Task: estimate the r2SCAN+rVV10 on rev-vdW-DF2 geometries result for an ordered monolayer of the phosphonic acid C10H6F17O3P (R-PO(OH)2 → RPO3H* + H*, R = 1H,1H,2H,2H-perfluorodecyl, H* on a surface anion) on bare rutile SnO2(110) (1.86 molecules per nm², 2 per cell) (remark: not checked against measurements; sensitive to the slab's thickness; protons moved, so the layer isn't quite the equation's product).
Answer: average reaction energy per adsorbate (uncoated surface and gas as reference, negative = favourable) -5.12 eV

Q: What does optB88-vdW on rev-vdW-DF2 geometries give for an ordered monolayer of the phosphonic acid C6H7O3P (R-PO(OH)2 → RPO3H* + H*, R = phenyl, H* on a surface anion) on bare tetragonal SrTiO3(001), TiO2-ended (2.2 molecules per nm², 2 per cell) (remark: not checked against measurements)?
A: The average reaction energy per adsorbate (uncoated surface and gas as reference, negative = favourable) is -3.53 eV.

Task: estimate the rev-vdW-DF2 result for an ordered monolayer of the phosphonic acid C11H26NO3P (R-PO(OH)2 → RPO3H* + ½ H2, R = 11-aminoundecyl) on clean Ir(111) (5.24 molecules per nm², 1 per cell) (remark: not checked against measurements; a thicker slab probably binds a little more strongly).
Answer: average reaction energy per adsorbate (uncoated surface and gas as reference, negative = favourable) -2.08 eV and ΔE_rxn per unit area (vs uncoated surface + gas, negative if exothermic) -10.9 eV/nm²

Task: estimate the r2SCAN+rVV10 on rev-vdW-DF2 geometries result for an ordered monolayer of the alkyne C14H26 (C-H* + R-C≡CH → C-CH=CHR*, R = dodecyl) on diamond(111), with one H on each top C atom (4.56 molecules per nm², 1 per cell) (remark: not checked against measurements).
Answer: average reaction energy per adsorbate (uncoated surface and gas as reference, negative = favourable) -2.28 eV

Q: What does r2SCAN+rVV10 on rev-vdW-DF2 geometries give for an ordered monolayer of the phosphonic acid C8H19O3P (R-PO(OH)2 → RPO3* + H2, R = octyl) on clean Ta(110) (4.35 molecules per nm², 1 per cell) (remark: not checked against measurements)?
A: The average reaction energy per adsorbate (uncoated surface and gas as reference, negative = favourable) is -4.72 eV and the surface work function prior to functionalisation is 5.01 eV.

Task: estimate the optB88-vdW on rev-vdW-DF2 geometries result for an ordered monolayer of the carboxylic acid C13H26O2 (R-COOH → RCOO* + H*, R = dodecyl, H* on a surface anion) on bare (1-102) surface of α-Al2O3 (4.11 molecules per nm², 1 per cell) (remark: not checked against measurements).
Answer: average reaction energy per adsorbate (uncoated surface and gas as reference, negative = favourable) -4.47 eV

Q: What does r2SCAN+rVV10 on rev-vdW-DF2 geometries give for an ordered monolayer of the phosphonic acid C12H27O3P (R-PO(OH)2 → RPO3H* + ½ H2, R = dodecyl) on clean Pt(111) (3.75 molecules per nm², 1 per cell) (remark: not checked against measurements)?
A: The average reaction energy per adsorbate (uncoated surface and gas as reference, negative = favourable) is -2.00 eV and the surface work function prior to functionalisation is 5.84 eV.

Task: estimate the rev-vdW-DF2 result for an ordered monolayer of the silanetriol C6H3F5O3Si (O-H* + R-Si(OH)3 → O-Si(OH)2R* + H2O, R = pentafluorophenyl) on hydroxylated α-quartz SiO2(0001) (9.7 geminal silanols/nm²) (2.44 molecules per nm², 1 per cell) (remark: not checked against measurements; the silanes aren't cross-linked).
Answer: average reaction energy per adsorbate (uncoated surface and gas as reference, negative = favourable) -0.72 eV and ΔE_rxn per unit area (vs uncoated surface + gas, negative if exothermic) -1.7 eV/nm²

Task: estimate the optB88-vdW on rev-vdW-DF2 geometries result for an ordered monolayer of the phosphonic acid C2H7O3P (R-PO(OH)2 → RPO3H* + ½ H2, R = ethyl) on bare (110) surface of RuAl (3.99 molecules per nm², 1 per cell) (remark: not checked against measurements; r2SCAN+rVV10's magnetism here may be an artefact).
Answer: average reaction energy per adsorbate (uncoated surface and gas as reference, negative = favourable) -2.28 eV

Task: estimate the BEEF-vdW on rev-vdW-DF2 geometries result for an ordered monolayer of the silanetriol C6H7F9O3Si (O-H* + R-Si(OH)3 → O-Si(OH)2R* + H2O, R = 1H,1H,2H,2H-perfluorohexyl) on fully OH-capped 4H-SiC(0001) surface, one OH per topmost Si (2.44 molecules per nm², 1 per cell) (remark: not checked against measurements; on the hexagonally stacked one of this polytype's two terraces; the silanes aren't cross-linked).
Answer: average reaction energy per adsorbate (uncoated surface and gas as reference, negative = favourable) -0.68 eV

Task: estimate the r2SCAN+rVV10 on rev-vdW-DF2 geometries result for an ordered monolayer of the sulfonic acid C4H10O3S (R-SO3H → RSO3* + H*, R = butyl, H* on a surface anion) on bare m-ZrO2(-111) surface (2.25 molecules per nm², 1 per cell) (remark: not checked against measurements).
Answer: average reaction energy per adsorbate (uncoated surface and gas as reference, negative = favourable) -3.55 eV

Q: What does rev-vdW-DF2 give for an ordered monolayer of the phosphonic acid C11H25O3P (R-PO(OH)2 → RPO3H* + H*, R = undecyl, H* on a surface anion) on wurtzite ZnO, clean (10-10) surface (2.39 molecules per nm², 2 per cell) (remark: not checked against measurements; protons moved, so the layer isn't quite the equation's product)?
A: The average reaction energy per adsorbate (uncoated surface and gas as reference, negative = favourable) is -3.98 eV and the ΔE_rxn per unit area (vs uncoated surface + gas, negative if exothermic) is -9.5 eV/nm².

Q: What does optB88-vdW on rev-vdW-DF2 geometries give for an ordered monolayer of the thiol C11H24OS (R-SH → RS* + H*, R = 11-hydroxyundecyl, H* on a surface anion) on bare (10-10) surface of GaN (3.04 molecules per nm², 1 per cell) (remark: not checked against measurements)?
A: The average reaction energy per adsorbate (uncoated surface and gas as reference, negative = favourable) is -4.08 eV.

Q: What does optB88-vdW on rev-vdW-DF2 geometries give for an ordered monolayer of the sulfonic acid C10H5F17O3S (R-SO3H → RSO3* + ½ H2, R = 1H,1H,2H,2H-perfluorodecyl) on clean Al(111) (2.9 molecules per nm², 1 per cell) (remark: not checked against measurements; a thicker slab binds a little more weakly)?
A: The average reaction energy per adsorbate (uncoated surface and gas as reference, negative = favourable) is -3.32 eV.

Task: estimate the rev-vdW-DF2 result for an ordered monolayer of the carboxylic acid C12H24O3 (R-COOH → RCOO* + ½ H2, R = 11-hydroxyundecyl) on bare (100) surface of TiN (3.74 molecules per nm², 1 per cell) (remark: not checked against measurements).
Answer: average reaction energy per adsorbate (uncoated surface and gas as reference, negative = favourable) -3.22 eV, ΔE_rxn per unit area (vs uncoated surface + gas, negative if exothermic) -12.0 eV/nm² and surface work function prior to functionalisation 3.20 eV

Task: estimate the rev-vdW-DF2 result for an ordered monolayer of the alkyne C14H26 (Ge-H* + R-C≡CH → Ge-CH=CHR*, R = dodecyl) on Ge(111) with a full monolayer of atomic H in atop positions (3.61 molecules per nm², 1 per cell) (remark: not checked against measurements).
Answer: average reaction energy per adsorbate (uncoated surface and gas as reference, negative = favourable) -2.85 eV and ΔE_rxn per unit area (vs uncoated surface + gas, negative if exothermic) -10.3 eV/nm²